With HSE06 hybrid DFT, we obtain for PdTe(11-20) (space group R3m) (t_film = 11.0 Å) (remark: doubtful: it includes the strain energy of another functional's geometry) a surface energy of 0.3 J/m².
Calculations on CuAl2Se3I(010) (space group Cm) (t_film = 7.8 Å) with PET-OMat-S+D3(BJ) (machine-learned potential) yield a surface energy of 0.6 J/m².
With WC, we obtain for Ba4Bi2S(100) (space group C2/m) (t_film = 12.3 Å) (remark: doubtful: it includes the strain energy of another functional's geometry) a surface energy of 0.6 J/m².
With DFT-LDA, we obtain for Al4NP3(11-20) (space group R3m) (t_film = 9.2 Å) (remark: doubtful: it includes the strain energy of another functional's geometry) a surface energy of 0.7 J/m².
With optB86b-vdW, we obtain for Ru4Ni(010) (space group Immm) (t_film = 7.4 Å) (remark: doubtful: it includes the strain energy of another functional's geometry) a surface energy of 3.3 J/m².
Calculations on the (010) surface of K2SrCd2O4 (space group C2/m) (3.7 Å film) with r²SCAN+D3(BJ)-ATM yield a surface energy of 0.7 J/m².
Calculations on Ti5AlPb2(101) (space group I4/mcm) (t_film = 11.6 Å) with SevenNet-l3i5 (machine-learned potential) yield a surface energy of 1.1 J/m².
With r2SCAN meta-GGA, we obtain for ordered Mg0.75Zn0.25O(010) (space group Cm) (t_film = 4.9 Å) a surface energy of 1.5 J/m².
Calculations on CrRh2Co(100) (space group I4/mmm) (t_film = 7.4 Å) with DFT (PBEsol) (remark: doubtful) yield a surface energy of 2.9 J/m².
Calculations on Fe4Co(010) (space group Fmmm) (t_film = 4.0 Å) with MEAM (force field) yield a surface energy of 2.3 J/m².
Calculations on the (001) surface of IrRh2 (space group I41/amd) (11.4 Å film) with optB88-vdW (remark: doubtful: it includes the strain energy of another functional's geometry) yield a surface energy of 3.1 J/m².
With DFT (PBEsol), we obtain for the (110) surface of SrCO3 (space group Ama2) (8.0 Å film) a surface energy of 0.4 J/m².
With HSE06 hybrid DFT, we obtain for the (010) surface of MnPt2Zn8 (space group Immm) (7.0 Å film) (remark: not the ground state; doubtful: it includes the strain energy of another functional's geometry) a surface energy of 0.8 J/m².
Calculations on Pt3Cu4(001) (space group I4/mmm) (t_film = 12.1 Å) with SevenNet-0 (machine-learned potential) yield a surface energy of 1.6 J/m².
Calculations on Zr8Sn(110) (space group I4/mmm) (t_film = 13.6 Å) with DFT (PBEsol) yield a surface energy of 1.8 J/m².
With r2SCAN meta-GGA, we obtain for Zn2SiO4(101) (space group I-42m) (t_film = 8.1 Å) a surface energy of 0.8 J/m².
Calculations on rhombohedral La2CoMnO6(11-20) (t_film = 8.2 Å) with r2SCAN meta-GGA yield a surface energy of 1.1 J/m².
Calculations on PbSe(10-10) (space group P6_3/mmc) (t_film = 14.6 Å) with DFT (PBEsol) yield a surface energy of 0.3 J/m².
Calculations on IrSbP(001) (space group P2_1/c) (t_film = 11.5 Å) with r2SCAN meta-GGA yield a surface energy of 1.4 J/m².
With PBEsol+U, we obtain for MgV2O6(001) (space group C2/c) (t_film = 5.4 Å) (remark: doubtful: it includes the strain energy of another functional's geometry) a surface energy of 0.8 J/m².
With PET-MAD-S 1.6 (machine-learned potential), we obtain for Cs2TiF6(110) (space group Fm-3m) (t_film = 9.5 Å) a surface energy of 0.2 J/m².
Calculations on TaPd2(010) (space group Immm) (t_film = 7.7 Å) with r²SCAN+SOC (remark: doubtful: it includes the strain energy of another functional's geometry) yield a surface energy of 2.6 J/m².
Calculations on Ni2Cu(001) (space group I4_1/amd) (t_film = 20.9 Å) with r2SCAN meta-GGA yield a surface energy of 2.1 J/m².
Calculations on CuTeSe(001) (space group P2_13) (t_film = 12.6 Å) with PET-MAD-S 1.6 (machine-learned potential) yield a surface energy of 0.2 J/m².